{"formula": "single Ga atom adsorbed on Pt(100)", "xc": "transition-state theory on r2SCAN+rVV10", "remark": "this method missed its lab check on barriers", "rate per path of hopping in the easiest direction (25 °C) [s⁻¹]": 2.2e-05, "rate per path of hopping in the easiest direction (100 °C) [s⁻¹]": 0.070, "rate per path of hopping in the easiest direction (250 °C) [s⁻¹]": 700, "rate per path of hopping in the easiest direction (400 °C) [s⁻¹]": 120000}
{"formula": "a single Cr adatom on Si(111), with one F on each top Si atom", "xc": "transition-state theory on PBEsol with r2SCAN+rVV10's prefactor", "remark": "the same calculation in r2SCAN+rVV10 missed its lab check on barriers; an idealized termination", "rate per path of hopping in the easiest direction (25 °C) [s⁻¹]": 7.2e+10, "rate per path of hopping in the easiest direction (100 °C) [s⁻¹]": 1.6e+11}